Within hybrid DFT (HSE06), potassium yttrium uranium selenide (K2Y2USe6) (C2/m, No. 12) is found to have a computed smallest direct band-gap energy Eg,dir of 2.60 eV. Within DFT (r2SCAN), lanthanum manganese carbide (La2Mn2C3) (C2/m, No. 12) is found to have a largest spin magnetic moment in an atom-centered sphere of 1.62 μ_B.